crystal, case, functional, remark, result
sublimation 1/2 Zr2(NMe2)8(s) → ZrC8H24N4(g), "molecular crystal, space group C2/c, 2 formula units per primitive cell, hypothetical packing copied from the Hf analogue", rev-vdW-DF2, this method missed its lab check on differences between like compounds; this functional's sublimation energies depend on the pseudopotentials, E_sub (no ZPE or thermal corrections) 106.9 kJ mol⁻¹; enthalpy change on sublimation at 298 K 100.7 kJ mol⁻¹
crystalline SiI4, "molecular crystal, space group Pa-3, 8 formula units per primitive cell", rev-vdW-DF2, this method missed its lab check on differences between like compounds; this functional's sublimation energies depend on the pseudopotentials, E_sub (no ZPE or thermal corrections) 87.1 kJ mol⁻¹; enthalpy change on sublimation at 298 K 82.2 kJ mol⁻¹; ΔE (crystal → unrelaxed gas-phase molecules) 87.4 kJ mol⁻¹; energy change upon gas-phase geometry optimization of a molecule extracted from the crystal -0.3 kJ mol⁻¹